DFT results

Within DFT-r2SCAN, tetragonal Al3 Cu1 Pr1 in I4mm, No. 107 is found to have an absorption of a small sphere in water (400 to 700 nm) of 12 μm²/μm³ and an absorption of a small sphere in water (700 to 1350 nm) of 4.6 μm²/μm³.